First-principles data

[DFT-r2SCAN] Co_Al at the Σ5(210)[001] STGB in RuAl (CsCl structure), solute coverage 2.51 atoms/nm²: minimum Co-Ru internuclear distance = 2.53 Å, minimum Co-Al internuclear distance = 2.70 Å, minimum Co-Co distance = 2.98 Å, GB expansion along the plane normal, referenced to the clean GB = 0.00 Å